Computed values

Calculations on AuScO2 [P63/mmc] with revPBE yield a harmonic mean of the directional hole effective masses of 0.806 m_e. With r2SCAN+D3(BJ), we obtain for rhombohedral ZnCdGaSc3O8 [R3m] (constrained to the ZnCdGaAl3O8 lattice) a harmonic mean of the directional hole effective masses of 1.015 m_e. Calculations on rhombohedral ordered Mg0.8Cd0.2O [R-3m] with DFT-r2SCAN (remark: doubtful) yield a harmonic mean of the directional hole effective masses of 1.014 m_e. With PBE+D3(BJ), we obtain for orthorhombic bismuth selenoiodide (BiSeI) [Pnma] (+1.6% [010] uniaxial strain, lateral dimensions fixed) (remark: doubtful) a harmonic mean of the directional hole effective masses of 0.744 m_e.